With LDA on r2SCAN+rVV10 geometries, we obtain for a free-standing (010) film of 6 cation layers cut from polar orthorhombic (Pca21) HfO2 (polar axis c, with 1 HCl taken up on each face per 26 Å² cell) (remark: not checked against measurements; the bare film is only metastable) an adsorption energy per HCl relative to the bare film (negative if favorable) of -2.298 eV.
With r²SCAN, we obtain for an extra W atom in hydrogenated amorphous silicon nitride (SiN:H) with 20% H (charge +1, Fermi level at mid-gap, mean over cells' lowest sites) (remark: not checked against measurements; the glass is a bond-switching model) a solution energy relative to bulk W of 2.94 eV and a solution energy relative to a free tungsten atom of -4.98 eV.
With r²SCAN, we obtain for an O atom (bonded to 4 In; 3.01 Å from the defect) at an O vacancy (charge 0; the missing O was bonded to 4 In; nearest metals In at 1.8 Å, In at 1.9 Å, In at 2.2 Å, In at 2.9 Å and In at 3.5 Å) in amorphous In2O3 (remark: such values missed their lab check; a learned potential made the glass; it may ionize in a larger cell) a ¹⁷O C_Q of 2.13 MHz and an asymmetry parameter η of the electric field gradient tensor of 0.73.
Calculations on a free-standing 1.94 nm diameter [110] nanowire of NiAl (Pm-3m) (102 atoms per repeat, as Al51Ni51, 300 K, current along the wire) with r²SCAN (remark: not checked against measurements) yield a Sharvin conductance of 22.5 G₀, a ballistic Landauer conductance per cross-sectional area G/A of 0.590 ×10¹⁵ S/m², a ballistic G/A as a fraction of the bulk value of 0.574 and a ratio of electrical conductivity to that of the bulk for a common constant relaxation time of 0.330.
With HISS, we obtain for near-interfacial O_i defect in an a-Al2O3/a-SiO2 stack (2.6 Å into the amorphous Al2O3 from interface 1, bonded to 1 Al + 1 Si at charge +1, bonded to 1 Al + 1 Si at charge -2, Fermi level at the VBM of amorphous Al2O3, against O2 molecules) (remark: one site in one model; the defect moves or rebonds away from this site; not checked against measurements) an E_f (q = +1) of 0.16 eV and an E_f (q = 0) of 1.63 eV.
Calculations on the removal of one surface atom as GaF3(g) on F-substituted (6.1 N per nm², 3 F per N removed) GaN(10-10) with one F atop each top Ga and one H atop each top N (0.99 nm² surface cell) with r2SCAN+rVV10 (remark: not checked against measurements; an upper bound) yield an energy of removal at the most favourable site found, using surface ligands where any are needed of 3.02 eV.
With transition-state theory on r2SCAN+rVV10, we obtain for one HF molecule in a-GeSe2 (remark: not checked against measurements; a learned potential made the glass; uncertain by an order of magnitude or more; a real film may be far more permeable; in some cells a lower path may be missing, or what the saddle joins is unconfirmed, or the top is approximate, as no saddle converged) a log10 of the permeation coefficient in mol/(m·s·Pa) (low-pressure limit, 200 °C, median of 5 cells) of -15.0 and a log10 of the permeation coefficient in mol/(m·s·Pa) (low-pressure limit, 400 °C, median of 5 cells) of -14.9.
Calculations on gaseous RhClBr2 (name: dibromochlororhodium) with G0W0@ωB97X-D3(BJ)//ωB97X-D3(BJ) (remark: not checked against measurements; a ground state's spin is unsure) yield an ionization energy of occupied level 7, counted from the highest, degenerate levels grouped of 13.1 eV, an ionization energy of occupied level 8, counted from the highest, degenerate levels grouped of 13.2 eV, an ionization energy of occupied level 9, counted from the highest, degenerate levels grouped of 13.5 eV, an ionization energy of occupied level 10, counted from the highest, degenerate levels grouped of 13.8 eV, an ionization energy of occupied level 11, counted from the highest, degenerate levels grouped of 24.2 eV and an ionization energy of occupied level 12, counted from the highest, degenerate levels grouped of 24.9 eV.
Calculations on the gas-phase formation of MoH4 and HCl from MoH3Cl and H2 by protonolysis with ωB97X-D3(BJ) yield a first reactant's reacting Mo–Cl bond length of 2.23 Å, a Mo–Cl Mayer bond order in the first reactant (reacting bond) of 1.09, a Hirshfeld charge q_Mo in reactant 1 of 0.55 e, a bond length r(H–H) for the reacting bond of reactant 2 of 0.76 Å and a H-H Mayer bond order (reacting bond, second reactant) of 1.00.
With r2SCAN with HSE06 band edges, we obtain for Al-site Cd (CdAl) in luzonite-type Ga3AlAs4 (ordered alloy, chemical potentials referenced to the elemental phases) (remark: not checked against measurements) a midgap formation energy of 1.21 eV and a lowest-formation-energy charge state at midgap of -1 e.
Calculations on the band of the rock of CH3 bonded to N (the 2nd highest in wavenumber of 3 such; 3 modes per cell) at the reacting site after the step B-O-H* + Hf(NMe2)4 → B-O-Hf(NMe2)3* + HNMe2 (earlier: BCl3 binds at O-H and loses Cl as HCl, then H2O replaces the grafted group's Cl with OH, releasing HCl (twice)) on (101) surface of α-cristobalite SiO2 with 4.9 Q³ silanols/nm² (cell area 1.6 nm²) with rev-vdW-DF2 (remark: not checked against measurements; the product may have lower forms) yield a per-cell infrared absorption intensity for light polarized normal to the surface of 2.9 km/mol.
Calculations on Si-site Ga next to antisite C on the Si sublattice (GaSi–CSi) in 4H-SiC (minimum-energy configuration at every charge state) with HSE06 (remark: its two charges lie on unlike sites or axes; not checked against measurements) yield an acceptor ionization energy (0/-) of 0.52 eV, a linear pressure coefficient of ε(0/-1) − E_VBM of 0 meV/GPa and a pressure coefficient of EC − ε(0/-1) of 2 meV/GPa.
Calculations on the reaction N-SiH2(NEt2)* + NH2 → N-SiH2(NH2)* + NEt2 (ligand's substitution by a radical; following N-H* + SiH2(NEt2)2 → N-SiH2(NEt2)* + HNEt2; the grafted Si is bonded to one NH of the surface) on NH2/NH-terminated β-Si3N4(0001) (6.0 NH2 nm⁻², 6.0 NH nm⁻²) (1.50 nm² surface cell) with transition-state theory on HSE06-D3(BJ)//r2SCAN+rVV10 (remark: not checked against measurements) yield a log10 of the rate constant in s⁻¹ from the start of the path at 300 °C of 8.7 and a log10 of the rate constant in s⁻¹ from the start of the path at 400 °C of 9.0.
Calculations on a Mo atom (bonded to 1 O at 2.23 Å and 10 Mo at 2.65 to 3.26 Å; 3.1 Å from the defect's centre; in the electrode's outer plane) at H on O's site (1.8 Å into the monoclinic HfO2(010) from the electrode's outer plane) in a stack of Mo(110)/monoclinic HfO2(010)/Mo(110) stack with r2SCAN ΔSCF (remark: atoms' shifts narrowly missed their lab check; one small model of the interface; atoms move off their sites) yield a Mo 3d5/2 core-electron binding energy (CEBE) from the Fermi level, with one-line calibration to experiment of 228.04 eV and a ΔBE of Mo 3d (reference: mean line inside the electrode, defect absent) of -0.09 eV.
Calculations on tetragonal (P42/nmc) Hf0.5Zr0.5O2 with Sr on 3.12% of the cation sites and compensating vacancies on 1.56% of the O sites (clamped to the polar phase's (111) plane at 0% biaxial strain, in its own lowest orientation, one quasi-random Zr16Hf15SrO63 cell) with r²SCAN (remark: the same calculation in r2SCAN+rVV10 missed its lab check; the tetragonal cell has distorted in this method) yield an energy relative to the polar orthorhombic Pca2_1 film of 38.5 meV per formula unit.
Calculations on BAs:Te (F-43m, [Te] = 2.3×10²¹ cm⁻³, 6.25% of the As sublattice) (periodic neutral impurities, r2SCAN lattice of the undoped host, spin-orbit coupling neglected) with HSE06 on r2SCAN geometries (remark: this method missed its lab check) yield a theoretical ΔEg (undoped host, same electron density, jellium background) of -0.066 eV, an optical effective mass m*_opt of the dopant-free host with as many extra electrons and a uniform neutralizing background of 0.386 m0 and a bare plasma energy of the jellium-doped host at the same electron density of 2.86 eV.
Calculations on one Nb atom on free-standing monolayer 1T-HfSe2 with one Se vacancy in the upper face with rev-vdW-DF2 on r2SCAN+rVV10 geometries (remark: the same calculation in r2SCAN+rVV10 missed its lab check) yield a most favorable site energy, adatom on the perfect sheet as reference of -0.30 eV.
With rev-vdW-DF2, we obtain for an ordered monolayer of C6H6O (R-OH → RO* + ½ H2, R = phenyl) on clean W(110) single-crystal surface (remark: this kind of calculation missed its lab check; at one density or more, a ring has leant over, and binds through its carbons) a coverage Γ of lowest E per molecule (tested at 3.54, 4.04 and 4.72) of 4.04 molecules/nm².
With RPBE ΔSCF on r2SCAN+rVV10 geometries, we obtain for an O atom (bonded to H and Si, and to Mo of the surface) of intact adsorbed SiMe3(OH) on uncovered (110) face of molybdenum (adsorbed at an areal density of 0.89/nm²) (remark: its lab check passed, but had no case like this) an O 1s BE (vs. EF, one-point calibration to experiment) of 532.71 eV.
Calculations on Zr-site Ti next to O-site C (TiZr–CO) in monoclinic ZrO2 (charge -1, spin 1/2, on the O site with 4 Zr at a mean 2.21 Å, about C1 symmetry, nucleus: Zr with 6 O at 2.04 to 2.32 Å and 1 C at 2.26 Å, 2.26 Å from the atom with the most spin) with PBEsol on HSE06 geometries (remark: this charge is never the stable one) yield a net spin within the atom's Voronoi cell of 0.030 electrons.
With r2SCAN on r2SCAN+rVV10 geometries, we obtain for one He atom in a-LaAlO3 (at one cell's bottleneck, in a ring of 2 Al, 2 La and 4 O atoms, centred 1.2 Å from the nearest atom of the undisturbed glass, closest contact He to O 2.18 Å) (remark: not checked against measurements; a learned potential made the glass; bonds of the glass change) a permeation energy barrier ΔE_perm (top of the easiest pathway through the glass, with the free gas as zero) of 1.26 eV and a bottleneck energy of the easiest diffusion path through the glass, relative to the most stable site of 0.99 eV.
Calculations on the etch step (*N)(*O)2Si(NH2) + H2O(g) → (*N)(*O)2Si(OH) + NH3(g) (H2O replacing NH2) on a-Si2N2O (1.7 NH2 nm⁻², 3.4 OH nm⁻², 3.4 NH nm⁻²) (Si site with initial bond lengths Si-O 1.63, 1.64 Å and Si-N 1.71, 1.72 Å, breaking the 1.71 Å bond, 1.18 nm² cell) with HSE06-D3(BJ)//r2SCAN+rVV10 (remark: one patch of a glass that a learned potential made; one site of one small amorphous model; the surface is metastable, as it has a lower form) yield a theoretical electronic gap of the starting thin slab model, counting surface states of 5.19 eV, a pre-reaction highest occupied energy level of the slab with respect to vacuum of -6.25 eV, a lowest unoccupied level of the slab relative to the vacuum level before reaction of -1.06 eV and a theoretical energy gap Eg of the thin slab with its surface states at the transition state of 5.03 eV.
Calculations on a free-standing (10-10) film of 6 cation layers cut from wurtzite (P63mc) AlN (3×2 cell, bare, doped with 1 Lu for Al per 92 Å² cell, dopants in the outermost cation layer) with LDA on r2SCAN+rVV10 geometries (remark: the same calculation in r2SCAN+rVV10 missed its lab check) yield an E_seg(Lu) vs. slab center, negative means segregation is favored of -1.457 eV per Lu.
Calculations on a single Al adatom at a close-packed step of Pt(100) with r2SCAN+rVV10 (remark: this method missed its lab check on barriers; the program warned about an electronic state) yield an upper-terrace diffusion barrier (hopping) of 1.313 eV, an edge-diffusion activation barrier at the lower step edge (hop mechanism) of 0.793 eV, an energy barrier for an adatom at the upper step edge to hop down to the lower terrace of 1.306 eV, a ΔEES for the hopping mechanism, ETS(descent) − ETS(terrace) of 0.198 eV, an interlayer diffusion barrier by the exchange (push-out) mechanism, from the upper step edge of 0.587 eV and an Ehrlich-Schwoebel (ES) barrier, exchange mechanism, as descent saddle minus terrace saddle of -0.521 eV.
Calculations on Y-site Hf next to Y-site Al (HfY–AlY) in cubic Y2O3 (Ia-3) (charge 0, C1 symmetry, local vibrational mode: the highest of 2 found about its light atoms, mainly a stretch of O-Al) with HSE06 at r2SCAN's lattice (remark: its lab check passed, but had no case like this) yield a vibrational frequency in the harmonic approximation of 688 cm^-1.
With r²SCAN, we obtain for O bound to the Ti vacancy in cubic RuTi (Pm-3m) (O with 1 Ru and 4 Ti neighbors, one Ru having left its site to become an antisite on the Ti sublattice) (remark: rough, from a coarse k-mesh) an Ω_rel of -2.8 Å3.
Calculations on gaseous Co(iPr-amd)2 (name: bis(N,N'-diisopropylacetamidinato)cobalt) with ωB97X-D3(BJ) yield a stockholder (Hirshfeld) charge on Co of 0.34 e, a Hirshfeld charge on each N,N'-diisopropylacetamidinato ligand of -0.17 e, an unpaired spin population on cobalt from Hirshfeld analysis of 2.67 and a Hirshfeld spin population on each N,N'-diisopropylacetamidinato ligand of 0.17.
With r2SCAN with a full core hole, we obtain for an O atom (neighbours Zn at 1.93 Å (which has 4 O), Zn at 2.05 Å (4 O), Zn at 2.05 Å (4 O), Zn at 2.10 Å (5 O)) in amorphous In-Zn mixed oxide with a molar In-to-Zn ratio of 1:2 (defect-free cell from quench 3, reconstructed into a lower-energy geometry, 1 eV spectral smearing, energy scale anchored to the experimental peak of ZnO) (remark: not checked against measurements; a learned potential made the glass) an O K-edge absorption intensity at the top of peak 1 of 2 (as a cross section) of 0.95 Mb and a cross section at the 2nd of 2 maxima in the O K-edge NEXAFS of 0.56 Mb.
Calculations on Al(C2H5)3 on hfac-precovered (1.1 nm⁻²) Al-terminated θ-CuAl2(001) (1.83 nm² cell, hfac: hexafluoroacetylacetonate) with rev-vdW-DF2 (remark: the surface itself rearranges) yield an adsorbate net charge from Bader charge analysis of -0.22 e, a ΔWF on adsorption of 0.02 eV and a highest-frequency harmonic mode of the adsorbate of 3017 cm^-1.
With r2SCAN ΔSCF on r2SCAN+rVV10 geometries, we obtain for a C atom (bonded to 3 H and Si, and to Al of the surface; one of 2 alike) of intact adsorbed SiMe3Cl on AlN(0001), with three F for every four top Al atoms (coverage 1.00 per nm²) (remark: its lab check passed, but had no case like this; the slab has an unscreened polarization field; the slab's own field lowers the top's lines by roughly 0.55 eV against the substrate's; at best metastable, as a reacted form is lower; a bond of the surface opens) a C 1s binding energy (referenced to the vacuum level of the adsorbate-free surface, calibrated to one measured line) of 290.80 eV.
With r²SCAN, we obtain for an O atom (bonded to 1 In and 3 Zn at 1.98 to 2.13 Å) in amorphous In-Zn oxide (In:Zn = 1:3) (defect-free, quenched sample 5) (remark: such values missed their lab check; a learned potential made the glass) a ¹⁷O C_Q of -3.71 MHz and an asymmetry parameter η of the electric field gradient tensor of 0.85.
With HSE06, we obtain for La on Hf's site next to Ta on Hf's site in HfZrO4 (Pc) (polar orthorhombic phase, Hf and Zr in alternate (001) planes, charge -1, spin 1/2, about C1 symmetry, nucleus: Zr with 7 O at 2.04 to 2.26 Å, 3.45 Å from the atom with the most spin) (remark: hardly checked against measurements for such a metal; the isotropic part is numerically unsure by about 3 MHz; the isotropic part lacks core polarization) an isotropic ⁹¹Zr HFCC of -8.11 MHz.